{"formula": "diamond(100)-(2×1), with one H on each dimer atom, after adsorbing 7.9 O per nm²", "case": "simulation cell with a 1.01 nm² cross-section parallel to the surface", "xc": "HSE06//r2SCAN+rVV10", "remark": "r2SCAN+rVV10 missed its lab check on level shifts", "vacuum level offset between the modified and unmodified surfaces (modified minus unmodified), referenced to the bulk-like region of the slab [eV]": 1.05}
{"formula": "(10-10) face of beta-Si3N4, initially unpassivated, after 3.0 N per square nanometer are each substituted with 3 Br", "case": "simulation cell with a 1.32 nm² cross-section parallel to the surface", "xc": "rev-vdW-DF2//r2SCAN+rVV10", "remark": "a rebuilt layer, which a real surface needn't reach; this coverage is unstable against its neighbours, or a lower structure was missed", "vacuum level offset between the modified and unmodified surfaces (modified minus unmodified), referenced to the bulk-like region of the slab [eV]": -0.27}
{"formula": "4H-SiC(000-1) with one H on each top C atom, after adsorbing 6.1 H per nm²", "case": "simulation cell with a 0.98 nm² cross-section parallel to the surface", "xc": "HSE06//r2SCAN+rVV10", "remark": "a rebuilt layer, which a real surface needn't reach; on the hexagonally stacked one of this polytype's two terraces; r2SCAN+rVV10 missed its lab check on level shifts", "vacuum level offset between the modified and unmodified surfaces (modified minus unmodified), referenced to the bulk-like region of the slab [eV]": 0.41}
{"formula": "MgO(111) (hydroxylated, initial bridging OH: 13.1 nm⁻², OH replaced by F: 6.6 nm⁻²)", "case": "simulation cell with a 0.92 nm² cross-section parallel to the surface", "xc": "r2SCAN+rVV10", "vacuum level offset between the modified and unmodified surfaces (modified minus unmodified), referenced to the bulk-like region of the slab [eV]": 1.84}
{"formula": "hexagonal La2O3(0001), originally bare, with an adsorbed HF density of 11.6 nm⁻²", "case": "simulation cell with a 1.20 nm² cross-section parallel to the surface", "xc": "HSE06//r2SCAN+rVV10", "remark": "a rebuilt layer, which a real surface needn't reach", "vacuum level offset between the modified and unmodified surfaces (modified minus unmodified), referenced to the bulk-like region of the slab [eV]": -0.37}
{"formula": "amorphous Al2O3 with 0.9 S-for-O substitutions per nm² on its originally clean surface", "case": "simulation cell with a 1.11 nm² cross-section parallel to the surface", "xc": "HSE06//r2SCAN+rVV10", "remark": "one patch of a glass that a learned potential made", "vacuum level offset between the modified and unmodified surfaces (modified minus unmodified), referenced to the bulk-like region of the slab [eV]": 0.21}
{"formula": "α-quartz SiO2(10-10) with 7.6 vicinal silanols per nm², after replacing 2.3 OH per nm² by F", "case": "1.31 nm² cell", "xc": "rev-vdW-DF2//r2SCAN+rVV10", "vacuum level offset between the modified and unmodified surfaces (modified minus unmodified), referenced to the bulk-like region of the slab [eV]": -0.06}
{"formula": "Ge(111), with one H on each top Ge atom, after replacing 2.4 H per nm² by Br", "case": "1.25 nm² cell", "xc": "RPBE//r2SCAN+rVV10", "remark": "r2SCAN+rVV10 missed its lab check on level shifts", "vacuum level offset between the modified and unmodified surfaces (modified minus unmodified), referenced to the bulk-like region of the slab [eV]": 0.72}
{"formula": "initially bare GaAs(110), after adsorbing 22.2 F per nm²", "case": "1.35 nm² cell", "xc": "r2SCAN+rVV10", "remark": "a rebuilt layer, which a real surface needn't reach; this method missed its lab check on level shifts", "vacuum level offset between the modified and unmodified surfaces (modified minus unmodified), referenced to the bulk-like region of the slab [eV]": 2.41}
{"formula": "initially bare GaN(10-10), after adsorbing 12.2 H per nm²", "case": "0.99 nm² cell", "xc": "RPBE//r2SCAN+rVV10", "vacuum level offset between the modified and unmodified surfaces (modified minus unmodified), referenced to the bulk-like region of the slab [eV]": 0.00}